Computed values

With r²SCAN, we obtain for SrPt3Al5 (space group Cmcm, no. 63) a states at Fermi level with spin-orbit coupling of 0.36 per eV per atom.
Calculations on TlLaCu2F8 (space group I422, no. 97) with r²SCAN shifted to the HSE06 gap yield an onset of direct absorption at 1 per μm of 4.02 eV, a computed onset above band gap of 0.03 eV, an onset of direct absorption at 10 per μm of 4.11 eV, a direct absorption at 589 nm of 0.00 per μm and an efficiency of an ideal solar cell 0.5 μm thick by direct absorption of 0.0 %.
With r²SCAN, we obtain for Ba2CdGa7 (space group P-4m2, no. 115) an electrons per atom (filled shells, Ga 4p) of 2.4 and a band centre from the Fermi level (filled shells, Ga 4p) of -2.98 eV.
With r²SCAN, we obtain for Sc3Mg2Ru (space group Cmmm, no. 65) a unscreened plasma energy of free electrons of 2.41 eV, a least unscreened plasma energy over polarisations of 2.05 eV, a lowest plasmon of 12.24 eV, a plasmonic quality −ε1/ε2 at 633 nm of 0.05, a sunlight absorbed by an opaque piece of 44 % and a daylight through a 10 nm film of 25 %.
Calculations on Pd3AgAu (space group C2/m) with r²SCAN yield a mean Bader basin volume (Pd) of 15.5 Å³, a mean Bader basin volume (Ag) of 15.0 Å³ and a mean Bader basin volume (Au) of 17.6 Å³.
With r²SCAN, we obtain for Cs2Tl2PtO6 (space group C2/m, no. 12) a computed least direct gap with spin-orbit coupling of 1.78 eV.
With r²SCAN, we obtain for Sc2AgAl2 (space group P4/mbm) (remark: metallic, and in good metals electrons carry most of the heat) a bulk over shear modulus of 1.70, a longitudinal sound speed of 5.93 km/s, a transverse sound speed of 3.41 km/s, a mean sound speed of 3.78 km/s, a Debye temperature of 418 K and a minimum lattice thermal conductivity of 0.98 W/(m K).
With r²SCAN+rVV10, we obtain for YMo6Te8 (space group R-3, no. 148) a field gradient Vzz (Y) of -7.31 ×10²¹ V/m², a field gradient's asymmetry (Y) of 0.00, a field gradient Vzz (Mo) of -3.62 ×10²¹ V/m², a field gradient's asymmetry (Mo) of 0.69, a quadrupole coupling size (Mo) of 1.92 MHz and a highest NQR line (Mo) of 0.536 MHz.
Calculations on LaCr2P2 (space group I4/mmm, no. 139) with r²SCAN yield a quadrupole coupling size (Cr) of 9.71 MHz, a highest NQR line (Cr) of 4.86 MHz, a field gradient Vzz (P) of 2.79 ×10²¹ V/m² and a field gradient's asymmetry (P) of 0.00.
Calculations on Ca3MgIn2 (space group P4/mmm, no. 123) with r²SCAN yield a permittivity at 633 nm (ε1) of -6.3 and a permittivity at 633 nm (ε2) of 13.
With r²SCAN, we obtain for La2TiP2N6 (space group R-3m, no. 166) a r2SCAN gap without the coupling of 1.15 eV.
Calculations on ZrRhAs (space group Pnma, no. 62) with r²SCAN yield a field gradient Vzz (As) of 5.80 ×10²¹ V/m², a field gradient's asymmetry (As) of 0.02, a quadrupole coupling size (As) of 43.7 MHz and a highest NQR line (As) of 21.8 MHz.
With r²SCAN, we obtain for ZrPdZnIn (space group F-43m, no. 216) a plasma frequency of 5.00 eV, a rms Fermi velocity of 7.19 ×10⁵ m/s and a resistivity times mean free path of 14.1 ×10⁻¹⁶ Ω m².
Calculations on BaIr3Ge2 (space group P6/mmm, no. 191) with r²SCAN (remark: metallic, and in good metals electrons carry most of the heat) yield a bulk over shear modulus of 1.90, a longitudinal sound speed of 4.65 km/s, a transverse sound speed of 2.58 km/s, a mean sound speed of 2.88 km/s, a Debye temperature of 324 K and a minimum lattice thermal conductivity of 0.78 W/(m K).
Calculations on Rb3HgGe2Br9 (space group P-3m1, no. 164) with r²SCAN+rVV10 yield a volume of 32.8 Å³/atom.
With r²SCAN, we obtain for Sc3PbB (space group Pm-3m, no. 221) a colour CIELAB (L*) of 75, a colour CIELAB (a*) of 1, a colour CIELAB (b*) of -3 and a colour CIELAB (C*) of 3.
Calculations on YInI4 (space group C2/m, no. 12) with r²SCAN+rVV10 shifted to the HSE06 gap yield a computed onset above band gap of 0.82 eV, an onset of direct absorption at 10 per μm of 3.26 eV, a direct absorption at 589 nm of 0.28 per μm and an efficiency of an ideal solar cell 0.5 μm thick by direct absorption of 8.8 %.
Calculations on AgCoO3 (space group P-1, no. 2) with r²SCAN+U shifted to the HSE06 gap yield a refractive index at long wavelengths of 3.83, an electronic permittivity of 14.7, a refractive index at 589 nm of 3.72, a birefringence at long wavelengths of 1.419, a birefringence at 589 nm of 1.056 and an onset of direct absorption at 1 per μm of 1.09 eV.
Calculations on ReNCl4 (space group I4, no. 79) with HSE06 yield a computed band gap of 1.90 eV.
With r²SCAN, we obtain for Hf3Co4Zn (space group R-3m) a mean Bader charge (Hf) of 1.44 e, a mean Bader charge (Co) of -1.07 e and a mean Bader charge (Zn) of -0.05 e.
Calculations on Cu3OF5 (space group P-1, no. 2) with HSE06 yield a computed least direct gap of 0.07 eV.
Calculations on Sr3AlAs3 (space group Pnma) with r²SCAN with spin–orbit coupling yield a valence spin splitting of 0.00 meV, a valence spin splitting coefficient α of 0.00 eV Å, a conduction spin splitting of 0.00 meV and a conduction spin splitting coefficient α of 0.00 eV Å.
With r²SCAN, we obtain for Zr3PdPt2Zn2Al (space group Amm2) a nearest neighbours (Pd–Al) of 2.51 Å, a nearest neighbours (Pd–Zn) of 2.61 Å, a nearest neighbours (Pt–Al) of 2.67 Å and a nearest neighbours (Zr–Pt) of 2.80 Å.
With r²SCAN, we obtain for CaAu2Zn2Ga (space group P-3m1, no. 164) a reflectance (450 nm) of 74 %, a reflectance (550 nm) of 72 %, a reflectance (633 nm) of 69 % and a reflectance (650 nm) of 68 %.